polar orthorhombic (Pca21) ZrO2 with Sr on 3.12% of the cation sites and compensating vacancies on 1.56% of the O sites, (001) film at -3% biaxial strain, one quasi-random Zr31SrO63 cell
functional: LDA
remark: not checked against measurements
one third of the trace of the static dielectric tensor at fixed strain: 23.4
static relative permittivity εr along the film normal at constant strain: 27.3
average ion-clamped dielectric constant ε∞: 5.46
clamped static relative permittivity along a (long axis): 19.5
low-frequency dielectric constant along [010], clamped cell: 23.3
εc at fixed strain (static, polar axis): 27.3

amorphous In-Ga-Zn oxide (In:Ga:Zn = 2:1:2), O atom (bonded to 1 In, 1 Ga and 1 Zn; 3.21 Å from the defect) at an O vacancy holding one H (charge -1; as H on metal; the missing O was bonded to 1 In, 1 Ga and 1 Zn; nearest metals Ga at 1.9 Å, Zn at 1.9 Å, In at 2.2 Å, In at 3.5 Å and Ga at 3.5 Å)
functional: LAK on r²SCAN geometries
remark: such values missed their lab check; a learned potential made the glass; it may ionize in a larger cell; metals trap two of the electrons, and in HSE06 such forms are almost never as stable as charge +1
¹⁷O quadrupolar coupling constant C_Q: 3.86 MHz

gas-phase reaction e + WSF2 → WF2 + S⁺ + 2e
functional: PBE0-D3(BJ)//ωB97X-D3(BJ)
remark: not checked against measurements; a ground state's spin is unsure
thermochemical threshold at 0 K: 15.82 eV

Dy-doped m-Hf0.5Zr0.5O2 (P21/c), 6.25 cat% Dy, with 1.56% compensating O vacancies, zero external stress, random alloy modelled by one Hf15Zr15Dy2O63 SQS
functional: r²SCAN+rVV10
remark: not checked against measurements
B_VRH: 191 GPa
VRH shear modulus: 92 GPa

hexagonal aluminum nitride (AlN) (P6_3mc), glide on (10-10) with slip vector 1/3[-12-10], slip between atomic layers 1.82 Å apart, 3% tension along the plane normal, energies as enthalpies at fixed normal stress
functional: r²SCAN
remark: not checked against measurements
unstable SFE with out-of-plane relaxation only: 2543 mJ/m²
normalized displacement at the GSFE curve maximum, with atoms relaxed only normal to the fault plane: 0.5
peak restoring shear stress from the GSFE curve, normal-only relaxation: 26.35 GPa

Si3N4/Al0.25Ga0.75N stack with interfaces on the polar Al0.25Ga0.75N faces, N atom (bonded to 3 Si at 1.68 to 1.82 Å; 2.8 Å from the defect's centre; 5.1 Å into the amorphous Si3N4 from the interface at the metal face (0001) of Al0.25Ga0.75N) at an N dangling bond (backed by two Si) (charge -1; 3.2 Å into the amorphous Si3N4 from the interface at the metal face (0001) of Al0.25Ga0.75N) in a stack
functional: HSE06 ΔSCF
remark: atoms' shifts narrowly missed their lab check; one small model of the interface; the defect has rebonded away from its first site; includes this model's interface dipole
ΔEB(N 1s) with respect to the mean EB inside the Al0.25Ga0.75N without the defect: -0.17 eV

N on an outer site of S in free-standing monolayer TiS3
functional: r²SCAN+rVV10
remark: a lower bound, as the guest's own compounds aren't counted; not checked against measurements
E_form of the neutral defect, Ti-rich, N reference: N2 gas: 0.23 eV
E_form of the neutral defect, S-rich, N reference: N2 gas: 1.72 eV

gaseous Ni(CO)3(NCMe)⁻, doublet, in loosely held pieces, anion of: (acetonitrile)tricarbonylnickel
functional: ωB97X-D3(BJ)
shortest Ni–C distance: 1.769 Å
internuclear separation R(Ni–N): 6.300 Å